Simulation summary

The 193Ir Mössbauer spectrum of Sr-Ir-Ga compound Sr3Ir2Ga9 (Immm) was studied in r2SCAN meta-GGA, where its quadrupole splitting (QS) at the Ir site equals 2.91 mm/s, its Vzz at the Ir nucleus equals 18.5 ×10²¹ V/m² and its EFG asymmetry (Ir) equals 0.31. Within r2SCAN meta-GGA, the 193Ir Mössbauer spectrum of lithium silver iridium fluoride (LiAgIrF6) (C2/c) is found to have a quadrupole splitting (QS) at the Ir site of -6.15 mm/s, a Vzz at the Ir nucleus of -39.8 ×10²¹ V/m² and an EFG asymmetry (Ir) of 0.12. Within r2SCAN meta-GGA, the 193Ir Mössbauer spectrum of Ir-Pd-Zn-Ga compound IrPdZnGa (P4mm) is found to have a quadrupole splitting (QS) at the Ir site of 0.11 mm/s. Within r2SCAN+rVV10, the 193Ir Mössbauer spectrum of barium strontium iridium germanide (BaSrIrGe) (R3m) is found to have a quadrupole splitting (QS) at the Ir site of 4.48 mm/s, a Vzz at the Ir nucleus of 29.0 ×10²¹ V/m² and an EFG asymmetry (Ir) of 0.00.